Computed values

SevenNet-0 (machine-learned potential) run on Sr2TiMnO6 (Fm-3m) (remark: not the ground state) finished: modulus of rigidity (Hill average) = 81.54 GPa, Hill-averaged Young's modulus = 202.4 GPa, elastic modulus C11 = 232.3 GPa, elastic modulus C12 = 79.41 GPa, elastic modulus C44 = 85.15 GPa, ν_H = 0.241
r2SCAN meta-GGA run on ReGe2 (C2/m) finished: modulus of rigidity (Hill average) = 105.2 GPa, Hill-averaged Young's modulus = 262.0 GPa, ν_H = 0.246, polycrystalline longitudinal sound velocity = 5.232 km/s, transverse sound velocity v_t of the polycrystalline aggregate = 3.037 km/s, Debye characteristic temperature from elastic data = 397.4 K